Simulation summary

NbAuAl2 (P4/mmm) | HSE03 | density of states N(E) averaged over approximately E_F ± 0.4 eV 0.272 states/eV per atom
Pd3Se4 (R-3m), neutral Se-on-Pd antisite (next to 6 Se), 28-atom cell | rVV10 | density of states N(E) averaged over approximately E_F ± 0.4 eV 0.484 states/eV per atom
Hf6C5 (R-3m), point defect V_Hf[0] (site 1 of 3), 33 atoms/cell | r2SCAN+SOC | density of states N(E) averaged over approximately E_F ± 0.4 eV 0.320 states/eV per atom
MgIrP (P2_1/c) | DFT-HSE06 | density of states N(E) averaged over approximately E_F ± 0.4 eV 0.132 states/eV per atom
MoVS3Se (P3m1) | r2SCAN+D3(BJ) | density of states N(E) averaged over approximately E_F ± 0.4 eV 0.169 states/eV per atom | spin polarization near E_F -29.66 % | largest local spin magnetic moment μ_spin 1.074 Bohr magnetons
NbNi2Al (P4/mmm), Au substituting for Ni, 12.5% Au | DFT-r2SCAN | density of states N(E) averaged over approximately E_F ± 0.4 eV 0.687 states/eV per atom
BaScP2O8 (P-3m1), point defect Li_i[0], 36 atoms/cell | DFT (LDA) | density of states N(E) averaged over approximately E_F ± 0.4 eV 0.613 states/eV per atom
BaZrIr (P4/nmm), point defect Zr_i[0], 24 atoms/cell | r2SCAN+rVV10 | density of states N(E) averaged over approximately E_F ± 0.4 eV 0.824 states/eV per atom
TiVMo6 (P4/mmm), point defect W_V, 1-in-4 replacement | r2SCAN+SOC | density of states N(E) averaged over approximately E_F ± 0.4 eV 0.587 states/eV per atom
MgZr3Pt2PdAl2 (Cm), point defect Mg_Pt[0], 27 atoms/cell | r2SCAN+SOC | density of states N(E) averaged over approximately E_F ± 0.4 eV 0.502 states/eV per atom
Sr4AgPtPd6Al8 (I-42m) | WC | density of states N(E) averaged over approximately E_F ± 0.4 eV 0.500 states/eV per atom
cobalt distannide (I4/mcm) | TASK | density of states N(E) averaged over approximately E_F ± 0.4 eV 0.491 states/eV per atom
Fe3PtPd2 (Pmmm), point defect Pt_Fe[0] (next to 4 Fe and 8 Pd), 36 atoms/cell | DFT-PBEsol | density of states N(E) averaged over approximately E_F ± 0.4 eV 0.775 states/eV per atom | spin polarization near E_F -46.25 % | total spin moment m_s of the cell 56.44 Bohr magnetons | largest local spin magnetic moment μ_spin 3.037 Bohr magnetons
Hf5Ga (Cmmm) | DFT-r2SCAN | density of states N(E) averaged over approximately E_F ± 0.4 eV 0.940 states/eV per atom
RhNiP (P4/nmm), point defect Al_Ni, 1-in-8 replacement | DFT-HSE06 | density of states N(E) averaged over approximately E_F ± 0.4 eV 0.241 states/eV per atom
CrRh7 (Fm-3m) | BEEF-vdW | density of states N(E) averaged over approximately E_F ± 0.4 eV 1.216 states/eV per atom | spin polarization near E_F 15.85 % | largest local spin magnetic moment μ_spin 2.388 Bohr magnetons
Ba4SrIn6 (P-6m2) | DFT-r2SCAN | density of states N(E) averaged over approximately E_F ± 0.4 eV 0.651 states/eV per atom
Pd4NiAlP (P4/mmm), point defect Ni_i[0], 28 atoms/cell | MS0 | density of states N(E) averaged over approximately E_F ± 0.4 eV 0.381 states/eV per atom
Ru3Pt4NiAl4 (Cm), point defect V_Al[0] (next to 4 Pt and 3 Ru), 36 atoms/cell | DFT-HSE06 | density of states N(E) averaged over approximately E_F ± 0.4 eV 0.525 states/eV per atom
Sr2MgZn (Fm-3m), Ag substituting for Mg, 1 in 8 | r2SCAN+D3(BJ) | density of states N(E) averaged over approximately E_F ± 0.4 eV 0.758 states/eV per atom
MnSe (R-3m) | DFT-PBEsol (remark: not the ground state) | density of states N(E) averaged over approximately E_F ± 0.4 eV 0.750 states/eV per atom | spin polarization near E_F -13.76 % | largest local spin magnetic moment μ_spin 3.868 Bohr magnetons
Ba3CaSn2O9 (P-3m1), point defect V_Ba[0] (site 1 of 2), 30 atoms/cell | DFT-r2SCAN | density of states N(E) averaged over approximately E_F ± 0.4 eV 0.947 states/eV per atom
Hf3ZrBi2P2 (P3m1), point defect Sb_Bi (next to 6 Hf), dopant: Sb, 25% | SCAN | density of states N(E) averaged over approximately E_F ± 0.4 eV 0.298 states/eV per atom
hexagonal tungsten mononitride (P-6m2) | DFT-HSE06 | density of states N(E) averaged over approximately E_F ± 0.4 eV 0.437 states/eV per atom
Y2Nb3C4 (C2/m) | DFT-PBEsol | density of states N(E) averaged over approximately E_F ± 0.4 eV 0.343 states/eV per atom
NiZn13 (C2/m) | DFT-HSE06 | density of states N(E) averaged over approximately E_F ± 0.4 eV 0.186 states/eV per atom
Ti4Rh8NiPd3 (I4/mmm) | DFT-r2SCAN | density of states N(E) averaged over approximately E_F ± 0.4 eV 0.825 states/eV per atom | E_mix (ref. TiRh2Ni and TiRh2Pd, both P4/mmm) 3.150 meV per atom
Zr3CN2 (P-6m2), O substituting for N (site 1 of 2), 1 in 12 | BEEF-vdW (remark: doubtful: the average over energy may be far from the value at the Fermi level itself, and can even change the other way) | density of states N(E) averaged over approximately E_F ± 0.4 eV 0.271 states/eV per atom
Y3AgIn5 (P31m) | r2SCAN+SOC | density of states N(E) averaged over approximately E_F ± 0.4 eV 0.422 states/eV per atom
RuMn3S6 (R-3), point defect Ni_Mn (site 1 of 2), 1-in-9 replacement | DFT-HSE06 (remark: not the ground state) | density of states N(E) averaged over approximately E_F ± 0.4 eV 0.274 states/eV per atom | spin polarization near E_F 98.54 % | total spin moment m_s of the cell 30 Bohr magnetons | largest local spin magnetic moment μ_spin 4.116 Bohr magnetons
Cr3Si-type Mo3Sn, point defect Si_Sn, 1-in-8 replacement | DFT-r2SCAN | density of states N(E) averaged over approximately E_F ± 0.4 eV 0.540 states/eV per atom
HfZr4MoN6 (P3m1), point defect Ta_Zr (site 1 of 4), 1-in-16 replacement | DFT-PBEsol | density of states N(E) averaged over approximately E_F ± 0.4 eV 0.356 states/eV per atom